Sr2Rh4Sn3Sb [P-4m2], (101) surface, ending in half a plane of Sr over RhSb and, on the other side, ending in half a plane of Sr over RhSn by DFT (r2SCAN) → mean surface energy 1.07 J/m², mean tensile surface stress averaged over directions 1.3 N/m